ReO3Me adsorbed on hydroxylated α-Al2O3(0001), with 15.3 bridging OH per nm², coverage 0.73 per nm², intact by r2SCAN+rVV10 => deformation energy of the surface 0.27 eV, deformation energy of the adsorbate 0.44 eV, interaction energy of the deformed adsorbate and surface -1.69 eV, nonlocal dispersion term of the adsorption energy -0.35 eV
amorphous GaZnO_x (Ga/Zn = 1/1), O atom (bonded to 1 Ga and 3 Zn; 3.98 Å from the defect) at an O vacancy holding one H (charge +1; as H on metal; the missing O was bonded to 1 Ga and 3 Zn; nearest metals Zn at 1.7 Å, Zn at 1.8 Å, Zn at 2.6 Å, Ga at 3.2 Å and Ga at 3.2 Å) by r²SCAN (remark: such values missed their lab check; a learned potential made the glass; includes a lasting rearrangement of the glass) => quadrupole coupling C_Q of ¹⁷O 2.27 MHz, field-gradient asymmetry η 0.28
isolated neutral Kr–Ag diatomic system, lowest electronic state found, classical scattering by the repulsive part of the potential, Ag striking Kr at rest, by laboratory energy by scalar-relativistic r2SCAN (remark: not checked against measurements) => nuclear stopping cross section (at 229 eV) 534 eV Å², nuclear stopping cross section (at 686 eV) 1030 eV Å², nuclear stopping cross section (at 2287 eV) 1930 eV Å², nuclear stopping cross section (at 6862 eV) 3020 eV Å²
rhodium aluminide in No. 221, free-standing (110) slab, 1.47 nm thick,, 7 atomic layers, 300 K, current along [1-10] by RPBE on rescaled r2SCAN geometries (remark: not checked against measurements) => ballistic conductance per width (Fermi level shifted by -0.2 eV) 7.04 G₀/nm, ballistic conductance per width (Fermi level shifted by -0.1 eV) 6.89 G₀/nm, ballistic conductance per width (Fermi level shifted by +0.1 eV) 7.21 G₀/nm, ballistic conductance per width (Fermi level shifted by +0.2 eV) 8.71 G₀/nm
amorphous indium gallium zinc oxide with an atomic ratio of In:Ga:Zn = 5:1:6, In atom (bonded to 5 O; 3.59 Å from the defect) at an O vacancy holding one H (charge -1; as H on metal; the missing O was bonded to 1 In and 3 Zn; nearest metals Zn at 1.6 Å, Zn at 1.8 Å, In at 2.0 Å, Zn at 2.2 Å and Zn at 3.1 Å) by r²SCAN (remark: such values missed their lab check, which had only other elements; a learned potential made the glass; it may ionize in a larger cell; metals trap two of the electrons, and in HSE06 such forms are almost never as stable as charge +1) => quadrupole coupling C_Q of ¹¹⁵In -210 MHz, field-gradient asymmetry η 0.66
Al₂Ti in No. 65, interstitial Ti, in an open site, not as a dumbbell, lowest such form found, with the a axis shorter than b by RPBE + dilute-defect thermodynamics (remark: not checked against measurements) => effective (Arrhenius) formation energy at 300 °C (stoichiometric crystal) 3.89 eV, effective (Arrhenius) formation energy at 300 °C (0.2 at.% excess Al) 4.60 eV, effective (Arrhenius) formation energy at 300 °C (0.2 at.% excess Ti) 3.17 eV
polar Pca2₁ ZrO₂ containing Y on 6.25% of cation sites together with compensating O-site vacancies on 1.56% of O sites, (001) film at 0% biaxial strain, one quasi-random Zr30Y2O63 cell by r²SCAN (remark: not checked against measurements) => calculated band gap (counting any defect levels) 3.80 eV
tin atom replacing aluminum at the Σ3 [11̄0](112) symmetric tilt grain boundary in NiAl of CsCl type, one solute atom per 0.80 nm² by r²SCAN (remark: not checked against measurements) => segregation energy from a substitutional site in bulk NiAl (negative if bound) (most stable site) -0.32 eV
insertion channel of the gas-phase SiH₂ + Ti(CH₃)Cl₃ reaction leading to Ti(SiH₂CH₃)Cl₃ by r2SCAN-D4//ωB97X-D3(BJ) (remark: the same calculation in ωB97M-V missed its lab check on activation energies) => activation enthalpy at 298 K (from separated reactants, singlet path) -8.9 kJ/mol
gas-phase MoCl₄···SiH₂Cl₂ adduct formed prior to ligand exchange to MoHCl₃ and SiHCl₃, triplet by ωB97M-V//ωB97X-D3(BJ) (remark: not checked against measurements) => enthalpy at 298 K relative to the separated reactants -16.9 kJ/mol
the gas-phase reaction MoOF4 + Si(NH2)3 → MoF4 + Si(O)(NH2)3, second reactant: a molecular model of a K centre, which is a threefold Si with an unpaired electron; surface modeled: silicon nitride by PW6B95-D3(BJ)//ωB97X-D3(BJ) (remark: not checked against measurements; the pair has a much lower bound form, so the molecule may stay on the site instead) => reaction enthalpy at 298 K 46.4 kJ/mol
reaction RhH₂F(g) + e⁻ → RhH₂(g) + F⁻(g) by ωB97M-V//ωB97X-D3(BJ) (remark: not checked against measurements; a species has a lower, rearranged form) => thermochemical threshold energy at 0 K 0.30 eV